Computed values

compound; space group; case; theory; remark; result
RhCu; Pm-3m, cubic; -; r2SCAN; without LO-TO splitting; maximum zone-center phonon frequency (no LO-TO splitting) 237 1/cm
In2Ga2Al3N7; R3m, rhombohedral; -; PBE0-1/3+SOC; -; calculated band-gap energy 3.0 eV
AlRu2B2; P4/mbm; -; MACE-MPA-0 (machine-learned potential); doubtful: it relaxed to a cell whose proportions differ from the given one's by over 8%; compression modulus 348 GPa
BaCuBi; P-6m2, hexagonal; -; LDA; -; "electronic density of states near the Fermi level (within about 0.2 eV) 0.373 states/eV per atom; average electron speed at the Fermi level 2.033 10⁵ m/s; arithmetic mean of the Voigt and Reuss shear moduli 28.14 GPa; Hill Young's modulus EH 70.96 GPa; elastic stiffness c11 100.1 GPa; elastic stiffness c12 44.17 GPa"
BeGePAs; Cc, monoclinic; -; MS-PBEl; -; formation energy from the elements -0.3 eV per atom
CaTiNiAs2; I-4m2, tetragonal; -; PBEsol; -; "elastic stiffness c33 82.80 GPa; elastic stiffness c44 17.14 GPa; Poisson's ratio νH in the Hill approximation 0.347; vL (polycrystal) 4.478 km/s; isotropic aggregate VS 2.166 km/s; Debye characteristic temperature from elastic data 275.2 K"
BaCaW2O8; I-4, tetragonal; -; HSE06+BSE; -; "exciton binding energy (lowest direct state) 1.840 eV; optical gap (lowest bright exciton) 4.125 eV; n at 589 nm including e–h interaction 2.019"
SrCu2GeSi; I4mm, tetragonal; lattice parameters set to SrAg2GeSi values; LDA; -; electronic density of states near the Fermi level (within about 0.2 eV) 0.371 states/eV per atom